rock salt scandium phosphide (Fm-3m) / DFT (PBE) / density of states within about 0.2 eV of the Fermi level: 0.124 states/eV per atom / shear modulus (Hill average): 64.87 GPa / Young's modulus (Hill average): 159.6 GPa / elastic constant C11: 220.7 GPa / elastic constant C12: 37.64 GPa / elastic constant C44: 51.38 GPa